Within ωB97M-V//ωB97X-D3(BJ), gaseous GaMe2(NMe3) (name: dimethyl(trimethylamine)gallium) is found to have a r_rms of the extra electron's orbital in the relaxed anion of 2.2 angstrom.

The migration of a substitutional Fe impurity atom into a neighboring V_W in cubic wolfram (Im-3m) (2.74 Å jump with fractional vector 0.5, 0.5, 0.5) was studied in RPBE + a wind-force scattering model (remark: the same calculation in r2SCAN missed its lab check; its sign is often wrong in transition metals), where its electromigration wind-force coefficient K, Z*_wind × ρ, with j parallel to the jump vector (negative = force in the direction of electron flow) equals -77 μΩ·cm.

F on C's site at the Si core of the basal 30° Shockley partial in SiC (P63mc) (4H polytype, Burgers vector 1/3⟨1-100⟩, line along ⟨11-20⟩, glide plane (0001), core structure: glide set, with its core atoms paired along the line, one defect per 12.3 Å of line) was studied in r2SCAN, where its nearest-neighbour distance of F in the bulk, charge state +1 equals 1.79 angstrom and its Löwdin charge of F in the bulk, charge state +1 equals -0.42 e.

Within r2SCAN molecular dynamics, a knocked-on hafnium atom in hafnium dioxide (monoclinic baddeleyite structure, axes a < b < c, β = 99°, bonded to 7 O, 192-atom cell at 0 K, kicked about 3° off [100], 33° from pointing at a bonded neighbour, on a line that passes 1.1 Å from the O atom 1.7 Å ahead, one trajectory after a recoil of 14.3 eV) (remark: may be off, as a trajectory didn't conserve energy well) is found to have a kinetic energy of the primary knock-on atom at 92.04 fs of 0.73 eV, a kinetic energy of the primary knock-on atom at 137.04 fs of 0.14 eV, a kinetic energy of the primary knock-on atom at 208.29 fs of 0.56 eV, a kinetic energy of the primary knock-on atom at 309.53 fs of 1.90 eV, a kinetic energy of the primary knock-on atom at 463.28 fs of 0.02 eV and a kinetic energy of the primary knock-on atom at 695.77 fs of 0.06 eV.

Within transition-state theory on rev-vdW-DF2//r2SCAN+rVV10, HfI4 adsorbed on clean Mo(110) (1.12 nm² cell, gas at 10 Pa) (remark: this method missed its lab check on desorption) is found to have a log10 θ_eq of the intact molecule at 250 °C, neglecting reactions of 0.0.

Within RPBE on rescaled r2SCAN geometries, an extra H atom in amorphous Cu50Zr50 (mean over cells, most stable site half filled in equilibrium with ideal H2 gas) (remark: the same calculation in r2SCAN missed its lab check on diffusion barriers; a learned potential made the glass) is found to have a log10 gas pressure (bar, 25 °C) of -15.7, a log10 gas pressure (bar, 100 °C) of -11.2 and a log10 gas pressure (bar, 400 °C) of -3.0.

Within r2SCAN+rVV10, pseudomorphic Ni on Au(111) (3 monolayers) is found to have a work function Φ of 4.16 eV, a nearest-neighbour distance between first-layer atoms and substrate Au atoms of 2.64 angstrom, an average Bader charge of the first-layer atoms of 0.20 e, an absolute Hirshfeld spin moment per atom of the top layer of 1.02 Bohr magnetons and a d-band center (ε_d) of the topmost layer relative to E_F of -1.75 eV.

Within ωB97M-V/SMD//B3LYP-D4, the aqueous cleavage of the Zn-O bond of Zn(OH)(H2O)2-OSn(OH)3 (a cluster model of an oxide of In, Ga, Zn or Sn, such as IGZO or ITO) by oxalic acid (3 further explicit waters, etchant at 1 mol/L, a path on which the metal first binds the new group) (remark: this method missed its lab check; the vibrations don't confirm a saddle; the metal has fewer neighbors than in many solids, so may react far more easily than its film; the metal may hold too few waters; ωB97M-V's barriers on metals are below measured ones; forms with a further bridge, which can be much lower, were left out) is found to have a Gibbs free energy barrier at 25 °C (largest rise from the reactants or any preceding minimum) of 49.9 kJ mol⁻¹ and a log10 of the Eyring rate constant per bond (s⁻¹) at 25 °C and 1 M etchant of 4.1.

Within LAK on r2SCAN geometries, F-43m SiGe containing 2.2×10²⁰ cm⁻³ of In_Ge defects (0.926% of Ge sites) (ordered alloy, periodic array of neutral dopants, at the undoped r2SCAN lattice, no spin-orbit coupling) (remark: not checked against measurements) is found to have a L-valley offset from the conduction band edge in the undoped material of 0.450 eV and a conduction valley shift (E_L − E_c)_doped − (E_L − E_c)_undoped of 0.002 eV.

the reaction W(C6H6)(CO)2(g) + e⁻ → W(C6H6)(CO)⁻(g) + CO⁺(g) + e⁻ was studied in B2GP-PLYP-D3(BJ)//ωB97X-D3(BJ) (remark: not checked against measurements; a ground state's spin is unsure), where its minimum energy thermochemically required for the reaction at 0 K equals 15.54 eV.

Within scalar-relativistic r2SCAN, an isolated pair of neutral H and Sb atoms (lowest electronic state found) is found to have a HOMO eigenvalue at an interatomic distance of 0.25 Å of -5.82 eV, a HOMO eigenvalue at an interatomic distance of 0.3 Å of -5.92 eV, a HOMO eigenvalue at an interatomic distance of 0.35 Å of -5.96 eV, a HOMO eigenvalue at an interatomic distance of 0.4 Å of -5.97 eV, a HOMO eigenvalue at an interatomic distance of 0.45 Å of -5.96 eV and a HOMO eigenvalue at an interatomic distance of 0.5 Å of -5.97 eV.

a free-standing (011) film of 6 cation layers cut from polar orthorhombic (Pca21) ZrO2 (polar axis c, with 1 × (OH⁻ added on the positive face and H⁺ added on the negative face) per 38 Å² cell) was studied in r2SCAN+rVV10 (remark: the same calculation in HSE06 missed its lab check; sensitive to the arrangement of H; the k-mesh can miss a band edge), where its ionisation energy I from bulk E_v at the surface with positive bound charge equals 7.22 eV and its ionisation potential from the bulk valence band maximum at the negatively polarised face equals 6.19 eV.